DFT results

tetragonal V4TiSi3 (I4/mcm, tetragonal), +1.5% biaxial strain parallel to (001); DFT (r2SCAN) (remark: doubtful: the average over energy may be far from the value at the Fermi level itself, and can even change the other way); mean density of states in a window of roughly ±0.4 eV centred on EF 0.747 states/eV per atom
Mg5Co9P7 (P-6), +2% uniaxial strain along [0001], other dimensions held; DFT (LDA); mean density of states in a window of roughly ±0.4 eV centred on EF 0.648 states/eV per atom
trigonal Pt3ZrSe5Te3 (P3m1, trigonal); DFT (r2SCAN) (remark: doubtful: the average over energy may be far from the value at the Fermi level itself, and can even change the other way); mean density of states in a window of roughly ±0.4 eV centred on EF 0.285 states/eV per atom
SnSi2CGe2 (P3m1), -1% uniaxial strain along [0001]; DFT (r2SCAN) (remark: doubtful); mean density of states in a window of roughly ±0.4 eV centred on EF 0.087 states/eV per atom
monoclinic Ga2AlAu3S3Se3 (Cm, monoclinic); rVV10; mean density of states in a window of roughly ±0.4 eV centred on EF 0.241 states/eV per atom
orthorhombic ZnTe5 (Pmna, orthorhombic), constrained to the CdTe5 lattice; DFT (LDA) (remark: doubtful); mean density of states in a window of roughly ±0.4 eV centred on EF 0.551 states/eV per atom
MgAl3B8 (Pmmm), +3.6% biaxial strain in the (001) plane; DFT (PBE); mean density of states in a window of roughly ±0.4 eV centred on EF 0.127 states/eV per atom; E_strained − E_unstrained 29.97 meV atom⁻¹; average of the two in-plane principal stresses (tension taken as positive) 14.12 GPa
rhombohedral Ni4CoSi10 (R-3m, rhombohedral); BLYP; mean density of states in a window of roughly ±0.4 eV centred on EF 0.217 states/eV per atom
cementite (Fe3C) (Pnma, orthorhombic); DFT (LDA); mean density of states in a window of roughly ±0.4 eV centred on EF 0.965 states/eV per atom; near-EF spin polarization -20.13 %; largest on-site spin moment 1.995 μ_B
trigonal Ta3Si3C4Ge2 (P3m1, trigonal), at 20 gigapascals; DFT (PBEsol); mean density of states in a window of roughly ±0.4 eV centred on EF 0.368 states/eV per atom
TaW3S7Se (P3m1), +1.5% shear strain between [1-100] and [0001]; GFN1-xTB (tight binding); mean density of states in a window of roughly ±0.4 eV centred on EF 0.233 states/eV per atom; E_strained − E_unstrained 0.081 meV atom⁻¹; shear stress 0.113 GPa
monoclinic Ge2Si5C5 (Cm, monoclinic), applied [010]–[100] shear of +3.38%; DFT (LDA); mean density of states in a window of roughly ±0.4 eV centred on EF 0.133 states/eV per atom
W2GeSiO8 (Cmm2); optB86b-vdW; mean density of states in a window of roughly ±0.4 eV centred on EF 0.309 states/eV per atom
orthorhombic ScBN2 (Pmm2, orthorhombic), constrained to the AlBN2 lattice; rev-vdW-DF2; mean density of states in a window of roughly ±0.4 eV centred on EF 0.116 states/eV per atom
Chevrel-phase Mo6BaS8, -1% biaxial strain parallel to (0001); DFT (PBEsol); mean density of states in a window of roughly ±0.4 eV centred on EF 0.531 states/eV per atom; E_strained − E_unstrained 1.486 meV atom⁻¹; average of the two in-plane principal stresses (tension taken as positive) -1.412 GPa
cubic FeLi6Cl8 (Fm-3m, cubic); DFT (LDA) (remark: doubtful); mean density of states in a window of roughly ±0.4 eV centred on EF 0.255 states/eV per atom; near-EF spin polarization -99.24 %
trigonal Ti4HfSe10 (P-3m1, trigonal), -1.2% biaxial strain parallel to (0001); optB88-vdW; mean density of states in a window of roughly ±0.4 eV centred on EF 0.274 states/eV per atom; E_strained − E_unstrained 2.842 meV atom⁻¹; average of the two in-plane principal stresses (tension taken as positive) -1.666 GPa
GeCO4 (P4/nbm), on the lattice of SnCO4; DFT (PBE) (remark: doubtful); mean density of states in a window of roughly ±0.4 eV centred on EF 0.545 states/eV per atom
WIrO4 (Pmmm), -0.5% uniaxial strain along [100]; vdW-DF-cx; mean density of states in a window of roughly ±0.4 eV centred on EF 0.472 states/eV per atom
CaGa2 (P63/mmc); DFT (LDA); mean density of states in a window of roughly ±0.4 eV centred on EF 0.135 states/eV per atom
TiNbCrN3 (P-3m1), P-3m1 order with 33% unlike pairs; DFT (LDA); mean density of states in a window of roughly ±0.4 eV centred on EF 0.527 states/eV per atom; near-EF spin polarization 7.79 %; largest on-site spin moment 1.760 μ_B
orthorhombic MoNb3O8 (Cmmm, orthorhombic), (100) in-plane biaxial strain of -3%, no out-of-plane cell relaxation; WC; mean density of states in a window of roughly ±0.4 eV centred on EF 0.418 states/eV per atom; near-EF spin polarization -1.29 %; largest on-site spin moment 1.242 μ_B
trigonal Al12CuAuPt2 (P3m1, trigonal), at 20 gigapascals; DFT (r2SCAN); mean density of states in a window of roughly ±0.4 eV centred on EF 0.296 states/eV per atom
hexagonal NbTaCN (P-6, hexagonal), (11-20) in-plane biaxial strain of +1.5%, no out-of-plane cell relaxation; DFT (r2SCAN); mean density of states in a window of roughly ±0.4 eV centred on EF 0.331 states/eV per atom